Calculated properties

r2SCAN+rVV10 run on Mg3SnI4 (P21/m) (remark: the crystal is unstable) finished: energy to give off solid I = 0.84 eV per I atom
rev-vdW-DF2 run on GaI (Cmcm) finished: energy to give off solid I = 0.79 eV per I atom
r²SCAN run on rubidium tin iodide (Pnma, #62), species: I, start: crystal finished: energy to give off solid I = 0.82 eV per I atom, mass that the first step gives off as I = 32.5 %
r2SCAN+D4 run on La2AsI2 (P-3m1, #164) finished: energy to give off solid I = 2.44 eV per I atom